First-principles data

r2SCAN+rVV10//rev-vdW-DF2 run on RhH(PF3)4 adsorbed on Rh(111) precovered with 1.9 PF3 per nm², 1.57 nm² cell (remark: the same calculation in rev-vdW-DF2 missed its lab check on clean surfaces; the slab's lower magnetic state isn't used) finished: adsorption energy (negative if bound) = -3.02 eV
HSE06 hybrid DFT run on In_P point defect near the Al2O3/In-terminated InP(001) heterointerface, 4.7 Å into the InP from interface 2, the lower cation-terminated (001) face of InP against Al2O3, at a site bonded to 4 In (remark: one site in one model) finished: net spin moment (charge state +2) = 0.00 μB, length of the In atom's shortest bond, to P (charge state +2) = 2.684 Å, intrinsic atomic orbital (IAO) charge of the In atom (charge state +2) = 0.06 e